Formula  Space group  System  Functional  Remark  Result
In2PtY6  P-62m, No. 189  neutral platinum interstitial (Pt_i), 27-atom cell  GGA-PBEsol  -  density of states within about 0.4 eV of the Fermi level 1.168 states/eV per atom
NiCl2  P63mc  sheet, 3 layers  MS2  -  electron affinity 4.8 eV
InGeS3  C2/m, No. 12  free-standing 2D crystal, 1 layer  r2SCAN+D3(BJ)-ATM  -  ionization potential 5.9 eV
Nb2Ru  -  (001) film, about 10 Å thick, with V for the outermost Nb  MS0  -  work function 3.9 eV
InZr3  I4/mmm, No. 139  neutral zirconium vacancy defect (VZr) (site 2 of 2), 36-atom cell  GGA-PBEsol  -  density of states within about 0.4 eV of the Fermi level 0.989 states/eV per atom
TiTaMo2  Cmcm  (001) surface, 9.0 Å film  DFT-LDA  doubtful: it includes the strain energy of another functional's geometry  surface energy 2.7 J/m2
Sn2Au2Sb  Cmc2_1, No. 36  cadmium at the tin position (CdSn) (next to 3 Au and 1 Sb), 1 in 12  HSE06 hybrid DFT  -  density of states within about 0.4 eV of the Fermi level 0.323 states/eV per atom
(11-20)-oriented NiAs-type niobium monosulfide surface  -  9.8 Å film  r2SCAN meta-GGA  -  surface energy 1.1 J/m2